Ga4PdNiY2 (space group Amm2) / r2SCAN / number of electrons in occupied 4s states per Ga atom: 1.1 / occupied Ga 4s band center relative to the Fermi level: -6.64 eV / number of electrons in occupied 4p states per Ga atom: 2.3 / occupied Ga 4p band center relative to the Fermi level: -2.85 eV
Ga3CoNd8 (space group P63mc) / r2SCAN (remark: 4f moments left out) / logarithmic volume derivative of the magnetic moment: 3.41 / bulk modulus: 44.0 GPa
BiLa2CaO6 (space group R3) / r2SCAN / energy offset ΔE to the next same-spin valence band: 1.35 eV
PdPt2Sb2 (space group R-3m) / r2SCAN / density of states at the Fermi level with spin-orbit coupling: 0.36 per eV per atom
MgTbCsTe3 (space group Cmcm) / r2SCAN+rVV10 / energy separation between the two highest valence bands: 0.03 eV
OsPb2O5 (space group Immm) / r2SCAN / maximum ρλ over the transport axes: 69.1 ×10⁻¹⁶ Ω m²
Au2Th (space group P6/mmm) / r2SCAN / mean Bader basin volume V_Bader of Th: 21.8 Å^3 / mean Bader basin volume V_Bader of Au: 23.2 Å^3
AlRu2Si (space group P4/mmm) / r2SCAN / perceptual lightness L*: 61 / CIE 1976 a* coordinate: -7 / b* value: -11 / chroma in the CIE L*a*b* colour space: 13
Al5Rh2Y (space group Immm) / r2SCAN / Y 4d projected DOS at the Fermi level (states/eV per Y atom): 0.57 / Rh 4d projected DOS at the Fermi level (states/eV per Rh atom): 0.44 / Al 3p projected DOS at the Fermi level (states/eV per Al atom): 0.34
BaDyIO6 (space group P312) / r2SCAN / number of electrons in occupied 2p states per O atom: 5.0 / occupied O 2p band centre relative to the VBM: -1.87 eV
MgLi6Br2Cl6 (space group Fm-3m) / r2SCAN shifted to the HSE06 gap / photon energy hν at the 10 per micron onset of direct absorption: 7.89 eV / α_dir(589 nm): 0.00 per μm / photovoltaic efficiency limit of a 0.5 μm film from direct optical transitions: 0.0 %
AuSr2Sb (space group Fm-3m) / HSE06 / calculated minimum direct band gap: 0.99 eV / bandgap calculated with spin–orbit coupling (SOC): 0.71 eV / calculated direct gap E_g,dir with spin-orbit coupling included: 0.71 eV
PdHfGe (space group P-62m) / r2SCAN / number of electrons in occupied 5d states per Hf atom: 3.0 / occupied Hf 5d band center relative to the Fermi level: -2.71 eV / number of electrons in occupied 4d states per Pd atom: 9.2 / occupied Pd 4d band center relative to the Fermi level: -3.76 eV / number of electrons in occupied 4s states per Ge atom: 1.3 / occupied Ge 4s band center relative to the Fermi level: -9.54 eV
GaNiLa3S7 (space group P63) / r2SCAN / net spin moment: 0.0 μB per atom
Zn5Pd6Si (space group Immm) / r2SCAN / closest Pd–Si contact distance: 2.53 Å / closest Pd–Zn contact distance: 2.60 Å
Ag2Br13 (space group P-1) / r2SCAN+rVV10 / number of electrons in occupied 4d states per Ag atom: 9.6 / occupied Ag 4d band center relative to the Fermi level: -3.52 eV / number of electrons in occupied 4p states per Br atom: 5.1 / occupied Br 4p band center relative to the Fermi level: -2.15 eV